Calculated properties

Crystal  Space group  Case  Method  Remark  Result
rhodium silicide (RhSi)  Pnma  P on Si's site near Si on Rh's site  RPBE  not checked against measurements  formation energy relative to the P_Rh substitution -0.17 eV
ferroelectric orthorhombic hafnium oxide  -  Zr–La complex (Zr_Hf–La_Hf), charge 0, spin 1/2, about C1 symmetry, nucleus: La with 8 O at 2.29 to 2.97 Å, part of the defect, 2.32 Å from the atom with the most spin  PBEsol on HSE06 geometries  a lower, rearranged state exists; the electron may be partly the host's own; the isotropic part lacks core polarization  ¹³⁹La isotropic hyperfine coupling constant 71.7 MHz; anisotropic ¹³⁹La hyperfine coupling constant b (A∥ = a + 2b) 55.0 MHz
monoclinic gallium oxide  -  Ti–Si complex (Ti_Ga–Si_Ga), charge +1, spin 1/2, on the Ga site with 4 O at a mean 1.84 Å and the Ga site with 6 O at a mean 2.00 Å, about Cs symmetry, nucleus: Si with 4 O at 1.64 to 1.65 Å, part of the defect, 3.31 Å from the atom with the most spin  HSE06  -  Voronoi atomic spin population ρ 0.000 electrons
adsorbed SiCH3 on Si–Ti-terminated C54-TiSi2(131) (lattice constants ordered a < b < c)  -  -  rev-vdW-DF2  this method missed its lab check  formation energy referenced to gas-phase CH4, SiH4 and H2 -0.79 eV
the reaction O2* → 2 O* on Ir(211) precovered with 9.1 O per nm²  -  1.09 nm² cell  harmonic transition-state theory on r2SCAN+rVV10//rev-vdW-DF2  the same calculation in rev-vdW-DF2 missed its lab check on clean surfaces' barriers; the layer has a lower arrangement that the search missed; the layer rearranges into a higher form than its reference, and a lower one may exist; the search may have missed a lower arrangement of the layer; any barrier to entering the layer is left out  log10(sr) at 300 °C, with sr the reactive sticking coefficient without blocking by the layer 0.0
gaseous ZrCl3(OiPr)  -  name: trichloro(isopropoxo)zirconium  binary-encounter-Bethe (BEB) theory on G0W0 levels//ωB97X-D3(BJ)  not checked against measurements  total electron-impact ionization cross section Q_ion(100 eV) 23.6 Å²; total electron-impact ionization cross section Q_ion(200 eV) 18.6 Å²; total electron-impact ionization cross section Q_ion(500 eV) 10.9 Å²; total electron-impact ionization cross section Q_ion(1000 eV) 6.56 Å²
gas-phase dissociative electron attachment e⁻ + Co(CO)(NO)(NCMe) → Co(CO)(NCMe)⁻ (rearranged) + NO  -  NCMe: acetonitrile  ωB97M-V//ωB97X-D3(BJ)  not checked against measurements; spin-contaminated; a ground state's spin is unsure  Eth (thermochemical, 0 K) 0.97 eV
2H-molybdenum ditelluride  -  K interstitial (K_i)  DD-RSH-CAM  a lower state may be missing; this method missed its lab check  q_max (stable charge states) 1 e; lowest stable charge state q 0.00 e
reaction Cu(acac)* + H* → Cu* + Hacac* on Al/Cu-terminated η2-CuAl(001) (axes b < c < a)  -  Hacac: acetylacetone (enol), acac: acetylacetonate  rev-vdW-DF2  the saddle is only one stage's, and another may be higher; DFT didn't follow the whole path  Cu-O bond length in the transition state (breaking bond) 2.08 Å; O-H bond length in the transition state (forming bond) 1.33 Å; imaginary frequency of the transition state (magnitude, rigid slab) 1047 1/cm; net atomic Bader charges summed over the adsorbate in the transition state -2.07 e; zero-point vibrational energy correction to the forward reaction barrier -0.05 eV
ring fragment cyclo[CH2CH2CHCHCH] on Al-terminated D0_23-ZrAl3(110)  -  -  RPBE//rev-vdW-DF2  the same calculation in rev-vdW-DF2 missed its lab check  ΔE_form (ref. CH4(g) and H2(g)) 5.62 eV
adsorbed CH3CH(CH2)CH3 on Al-terminated Ni2Al3(10-11)  -  -  rev-vdW-DF2  -  sum of net atomic Bader charges over the adsorbate -0.79 e; ΔWF on adsorption, 1.21 nm² per adsorbate -0.11 eV; top harmonic vibrational frequency of the adsorbed species 2994 1/cm
YAG (YAG)  -  Fe interstitial (Fe_i)  r2SCAN with HSE06 band edges  a lower state may be missing; less sure for a partly filled d or f shell; a charge may not be stable; the host's gap may be too narrow  (+/0) charge transition level above the VBM 5.61 eV; (+/0) charge transition level below the CBM 0.65 eV; (0/−) charge transition level above the VBM 5.64 eV; (0/−) charge transition level below the CBM 0.62 eV
amorphous In-Ga-O with In:Ga = 1:5  -  O atom (bonded to 2 In and 2 Ga at 1.88 to 2.65 Å), melt-quench model no. 5, without defects  HSE06 on r2SCAN geometries  such values missed their lab check; a learned potential made the glass  NQCC C_Q for ¹⁷O 2.57 MHz
amorphous In-Zn-O with In:Zn = 2:1  -  In atom (bonded to 6 O at 2.17 to 2.42 Å), melt-quench model no. 7, without defects  HSE06 on r2SCAN geometries  such values missed their lab check, which had only other elements; a learned potential made the glass  ¹¹⁵In C_Q -164 MHz
reaction Ru(CH3)Cp(CO)2* → Ru(CH3)Cp(CO)* + CO* on Ru(0001) precovered with 10.1 O per nm²  -  periodic surface cell of 1.59 square nanometres  optB88-vdW//rev-vdW-DF2  the same calculation in rev-vdW-DF2 missed its lab check on clean surfaces' barriers  reaction barrier measured from the adsorbed reactant 0.18 eV; transition-state energy referenced to the vapor-phase reactant -1.02 eV; transition-state energy relative to that on the clean surface, both referenced to the gas phase 1.55 eV
a-Hf0.5Zr0.5O2/a-SiO2 stack  -  O atom (bonded to 2 Hf at 1.91 to 1.98 Å with an angle of 119°; 2.3 Å from the defect's centre; 0.2 Å into the amorphous SiO2 from the interface) at interstitial H (charge -1; 2.5 Å into the amorphous SiO2 from the interface) in a stack  HSE06  one small model of the interface  ground-state intrinsic atomic orbital (IAO) charge on the oxygen atom -0.75 e
transformation of CH3C(O)OOH plus GeF2(OH)(GeH3) into CH3COOH plus GeF2(OH)(OGeH3) under aqueous conditions  -  1 molar in pure water, molecules treated as undissociated, explicit solvent omitted  DLPNO-CCSD(T)/CBS//B3LYP-D4 plus ωB97M-V/SMD solvation  checked against only a few measurements  reaction free energy at 25 °C -350.1 kJ mol⁻¹
hydroxylated wurtzite ZnO(0001), with 5.6 bridging OH per nm²  -  ordered monolayer of the aminosilane C14H16F17NSi (O-H* + R-SiMe2(NMe2) → O-SiMe2R* + HNMe2, R = 1H,1H,2H,2H-perfluorodecyl), surface density 2.77 molecules per nm², 1 in each cell  optB88-vdW on rev-vdW-DF2 geometries  this kind of calculation missed its lab check; the polar slab has an unscreened field; such changes were mostly too negative  coating-induced work function change Δφ from the vacuum level shift under flat-band conditions 1.84 eV
HfZrO4  Pc  Si on Hf's site next to Sr on Hf's site, polar orthorhombic phase, Hf and Zr in alternate (001) planes, charge -1, spin 1/2, about C1 symmetry, nucleus: Zr with 7 O at 2.06 to 2.34 Å, 2.15 Å from the atom with the most spin  r2SCAN on HSE06 geometries  this charge is never the stable one; the isotropic part lacks core polarization; in a test radical the isotropic part was over 25% off the all-electron value  Zr-91 spin-dipolar hyperfine constant A_dip (A∥ = A_iso + 2A_dip) -2.94 MHz
fragmentation of Co(CH3N(CH3)CH2CHN(CH3)CH3)Cl2 into CoCl2 and CH3N(CH3)CH2CHN(CH3)CH3 (all adsorbed) on the silicon-terminated (111) facet of CoSi2  -  -  harmonic transition-state theory on r2SCAN+rVV10//rev-vdW-DF2  the same calculation in rev-vdW-DF2 missed its lab check on barriers; a bond is so stretched that an adsorbate may be little more than its pieces  log10(k1/s⁻¹), forward step, T = 200 °C 10.9; log10(k1/s⁻¹), forward step, T = 300 °C 11.5; log10(k1/s⁻¹), forward step, T = 400 °C 11.9
gaseous Sc(MeCp)2  -  name: bis(methylcyclopentadienyl)scandium  binary-encounter-Bethe (BEB) theory on G0W0 levels//ωB97X-D3(BJ)  not checked against measurements  Maxwellian EII rate coefficient at kT_e = 2 eV 3.2e-15 m³/s; Maxwellian EII rate coefficient at kT_e = 3 eV 1.5e-14 m³/s; Maxwellian EII rate coefficient at kT_e = 5 eV 6.7e-14 m³/s; Maxwellian EII rate coefficient at kT_e = 10 eV 2.8e-13 m³/s
Si0.5Ge0.5(100)-(2×1) slab whose dimer atoms each carry one Cl  -  surface Cl atom (bonded to Mo of the adsorbate; 0.8 Å below the adsorbate-free surface's top heavy atom) beside reacted MoO2Cl2 (turned into Cl3MoO2 (with Cl from the slab, on Si)), at a coverage of 0.82/nm²  PBEsol ΔSCF on r2SCAN+rVV10 geometries  its lab check passed, but had no case like this; one random arrangement of the alloy; other products may be lower; less sure, as electrons probably drifted into a level that the hole pulls down  Cl 2p3/2 core ionization energy (relative to the vacuum level of the surface with no adsorbate, calibrated using one experimental peak) 204.02 eV
interfacial N dangling bond backed by two Ga and one Al, with F added, in Si3N4 on the polar faces of Al0.25Ga0.75N  -  Si3N4/Al0.25Ga0.75N interface 2, nitrogen-polar (000-1) orientation of the Al0.25Ga0.75N, 1.0 Å into the Al0.25Ga0.75N  HISS  one site in one model; the defect moves or rebonds away from this site; the site was built around H, so may be tight; a lower structure may be missing; the passivant doesn't stay bonded at the defect; its depth differs with its charge; not checked against measurements  defect passivation energy with a reservoir of F2 molecules and a mid-gap Fermi level in Al0.25Ga0.75N (negative for an exothermic reaction) -2.77 eV; passivation reaction energy (negative if exothermic) from HF, releasing 1/2 H2, Fermi level at mid-gap of Al0.25Ga0.75N 0.27 eV
the gas-phase protolysis HfI4 + CH3CH(CH3)OH → Hf(CH3CH(CH3)O)I3 + HI  -  -  PBE0-D3(BJ)//ωB97X-D3(BJ)  the same calculation in ωB97M-V missed its lab check on activation energies  activation enthalpy at 298 K relative to the separated reactants on the singlet surface -7.7 kJ mol⁻¹
H_i near the HfO2/InP(001) interface with In termination  -  1.3 Å into the InP from interface 2, the lower cation-terminated (001) face of InP against HfO2, bonded to 1 O at charge +1, bonded to 1 Hf + 1 In at charge -1  HSE06  one site in one model; one charge is only metastable; its depth differs with its charge; this method missed its lab check; includes rebonding  mass-weighted structural difference between the equilibrium geometries in charge states +1 and -1 8.9 amu^½ Å
protonolysis reaction RuClF(CO)3(g) + HF(g) → RuF2(CO)3(g) + HCl(g)  -  -  r2SCAN-D4//ωB97X-D3(BJ)  the same calculation in ωB97M-V missed its lab check on transition metals' reaction enthalpies  heat of reaction ΔH at 298 K 42.7 kJ mol⁻¹
hydroxylated α-Al2O3(0001), with 15.3 bridging OH per nm²  -  band of the O-H stretch of hydrogen-bonded OH bonded to two Al (the higher in wavenumber of 2 such; one mode per cell) at the reacting site before the step O-H* + O-HfCl3* → (O)2HfCl2* + HCl (earlier: HfCl4 binds at O-H and loses Cl as HCl), 1.4 nm² cell  rev-vdW-DF2  -  mean length of the bonds involved in the stretch 0.976 Å
short-circuited capacitor of tetragonal P4mm PbZr0.5Ti0.5O3(001) with Ir-terminated IrAl(001) electrodes  -  17 cation planes thick, ending in (Zr,Ti)O2, ordered alloy, CsCl-type IrAl strained to fit the film, abrupt single-domain model  PBEsol with a finer k-mesh on r2SCAN+rVV10 geometries  the same calculation in HSE06 missed its lab check; the electrode is strained by up to 5.7%; sensitive to the k-mesh; carriers spilled into the film in r2SCAN+rVV10, so barriers and fields reflect a pinned band edge, not the interface  electron barrier height for polarization directed away from the interface 1.06 eV; n-type Schottky barrier with polarisation pointing towards the interface -0.22 eV; hole Schottky barrier height with polarization pointing away from the interface 1.36 eV; depth of the valence-band maximum below the electrode Fermi level (P toward the interface) 2.63 eV
amorphous SiO2 terminated with free OH groups at 1.4 per nm²  -  etch step (*O)2SiF2 + HF(g) + NH3(g) → (*O)SiF3 + *OH + NH3(g) (HF breaking the Si-O back bond, with NH3 as the proton's relay; once the site has reacted with 1 HF), Si site with initial bond lengths Si-F 1.58, 1.58 Å and Si-O 1.59, 1.61 Å, breaking the 1.59 Å bond, 1.45 nm² cell  r2SCAN+rVV10  one patch of a glass that a learned potential made; one site of one small amorphous model; other bonds change too; the product has a lower form; the surface is metastable, as it has a lower form  zero-point energy correction to the reaction energy from separated reactants to separated products 0.08 eV
wurtzite gallium nitride  -  Al-for-Ga substitution (Al_Ga), neutral charge state  PBEsol (partly with r2SCAN force constants) + T-matrix  not checked against measurements  first (lowest) phonon-scattering resonance frequency, from phase shifts, whether sharp or broad 7.3 THz
amorphous Ga-Zn oxide (Ga:Zn = 2:1)  -  O atom (bonded to 2 Ga and 1 Zn; 2.65 Å from the defect) at interstitial H (charge -1; as a hydroxyl; nearest metals Zn at 2.2 Å, Zn at 2.5 Å, Ga at 2.5 Å, Ga at 2.7 Å and Ga at 2.7 Å)  HSE06 on r2SCAN geometries  such values missed their lab check; a learned potential made the glass; the structure isn't a minimum in HSE06; metals trap two of the electrons; includes a lasting rearrangement of the glass  NQCC C_Q for ¹⁷O 4.58 MHz
a free-standing (-111) film of 6 cation layers cut from monoclinic (P21/c) Hf0.5Zr0.5O2  -  Hf and Zr in alternate planes, 2×1 cell, bare, doped with 2 La for Hf and 1 O vacancy per 88 Å² cell, dopants in the second cation layer  PBEsol on r2SCAN+rVV10 geometries  the same calculation in r2SCAN+rVV10 missed its lab check  segregation energy E_seg relative to the centre of the film (negative if favourable) -0.157 eV per La